compound  symmetry  case  method  remark  result
the reaction SiBrI3* → SiBrI2* + I* on Si-terminated tetragonal WSi2(112)  -  -  harmonic transition-state theory on r²SCAN+rVV10//rev-vdW-DF2  the same calculation in rev-vdW-DF2 missed its lab check on barriers; an adsorbate has partly split  log10 of the forward rate constant in s⁻¹ (200 °C) 11.9; log10 of the forward rate constant in s⁻¹ (300 °C) 11.9; log10 of the forward rate constant in s⁻¹ (400 °C) 11.9
a-Al₂O₃ with Pt(111) top and bottom electrodes  -  Al atom (bonded to 5 O at 1.73 to 2.00 Å; 4.1 Å into the amorphous Al2O3 from the electrode's outer plane) in a stack  LAK ΔSCF on r²SCAN geometries  atoms' shifts narrowly missed their lab check; one small model of the interface; the shift's zero is unsure by a few tenths of an eV; the frozen core made Al's shifts 12% off in test molecules  core-level Al 2p binding-energy shift (relative to the mean line 3 to 5.5 Å from the metal in the amorphous Al2O3) -0.60 eV
V_O with 2 added H near the a-Al₂O₃/a-InGaZnO₄ interface  -  distance from interface 1 into the amorphous InGaZnO₄: 1.5 Å  r²SCAN  one site in one model; a nearby site is lower; a lower state of another sort isn't counted; a lower structure may be missing; the passivant doesn't stay bonded at the defect; includes a wider rearrangement of the stack; not checked against measurements  binding energy (positive if bound) relative to 2 separate atoms of interstitial H 4.7 Å into the amorphous InGaZnO4 (Fermi level at the VBM of amorphous InGaZnO4) -0.93 eV; binding energy (positive if bound) relative to 2 separate atoms of interstitial H 4.7 Å into the amorphous InGaZnO4 (Fermi level at mid-gap of amorphous InGaZnO4) -0.93 eV; binding energy (positive if bound) relative to 2 separate atoms of interstitial H 4.7 Å into the amorphous InGaZnO4 (Fermi level at the CBM of amorphous InGaZnO4) -0.93 eV
Ge on Sn's site in free-standing monolayer SnSe (puckered)  -  -  rev-vdW-DF2  not checked against measurements  formation energy when neutral (from diamond-structure Ge and α-Sn) 0.42 eV
monoclinic zirconia  P2₁/c, no. 14  Hᵢ-Fᵢ complex, charge 0, atom: Zr with 7 O at 2.06 to 2.37 Å and 1 F at 2.35 Å, 2.4 Å from the defect  PBEsol ΔSCF on r²SCAN geometries  such values missed their lab check, which had only other elements  core-level Zr 3d binding-energy shift (relative to the perfect crystal) 0.26 eV
amorphous SiO2 with 4.1 OH per nm²  -  etch step (*O)2Si(OH)2 + HF(g) → (*O)2SiF(OH) + H2O(g) (HF replacing OH, with a neighbouring group of the surface as the proton's relay), at a site where one Si atom starts bonded to O at 1.60, O at 1.63, O at 1.64, O at 1.64 Å, 1.45 nm² cell  RPBE//r²SCAN+rVV10  r2SCAN+rVV10 missed its lab check on barriers; one patch of a glass that a learned potential made; one site of one small amorphous model; the surface is metastable, as it has a lower form  activation barrier (from the adsorbed state) 1.06 eV; transition-state energy (relative to the separated reactants) 0.59 eV; reverse barrier (from the adsorbed products) 0.42 eV
wurtzite GaN alloyed with Ca and Hf at 12.5% and 12.5% of the cation sites, respectively  -  zero stress, single Ga₃₆Ca₆Hf₆N₄₈ SQS, monodomain state  r²SCAN  not checked against measurements  piezoelectric constant e33 1.27 C/m²; piezoelectric constant e31 -0.44 C/m²; piezoelectric constant e15 -0.25 C/m²; piezoelectric constant e31,f of a clamped film -0.99 C/m²
hydroxylated (1̄11) surface of monoclinic HfO₂ with 2.3 terminal OH/nm² and 2.3 bridging OH/nm²  -  band of the rock of CH3 bonded to Si (mixed with the antisymmetric Si-C stretch of CH3 bonded to Si; the 3rd highest in wavenumber of 3 such; 3 modes per cell) at the reacting site after the step O-H* + SiMe3Cl → O-SiMe3* + HCl, supercell cross-section 1.3 nm²  GGA-PBEsol  not checked against measurements; the product may have lower forms; rough, from few k-points  infrared intensity (per cell, summed over both in-plane directions) 4.6 km/mol
SiC (polytype 3C, space group F-43m, dopant Sb, C-site dopant occupancy 3.12%, concentration 1.5×10²¹ cm⁻³)  -  regularly spaced neutral dopants, constrained to the pristine r2SCAN cell, no SO coupling  HSE06 on r²SCAN geometries  not checked against measurements  Fermi level above the conduction band edge (undoped host with as many electrons in rigid bands) 0.658 eV; density of states at the Fermi level (undoped host with as many electrons in rigid bands) 3.9e+21 per eV per cm³
the aqueous cleavage of the Si-O bond of SiF3-OSiH3 (a cluster model of SiO2) by two HF  -  3 further explicit waters, etchant at 1 mol/L, its parts already together, an alternative to the lowest path found, associative path  ωB97M-V/SMD//B3LYP-D4  this method missed its lab check  Gibbs energy barrier at 25 °C (largest rise from the reactants or any minimum reached first) 32.8 kJ/mol
CH3F adsorbed on Si-terminated IrSi(011) (axes b < a < c)  -  -  r²SCAN+rVV10//rev-vdW-DF2  the same calculation in rev-vdW-DF2 missed its lab check on binding energies  harmonic free energy of adsorption at 10 Pa (200 °C) 0.59 eV; harmonic free energy of adsorption at 10 Pa (300 °C) 0.79 eV; harmonic free energy of adsorption at 10 Pa (400 °C) 0.99 eV
gas-phase reaction SiH3OCH(CH2N(CH3)2)(CH3) → CH3N(CH2)CH3 + SiH3OCHCH3  -  -  ωB97M(2)//PBE0-D3(BJ)  not checked against measurements  reaction enthalpy at 298 K 339.7 kJ/mol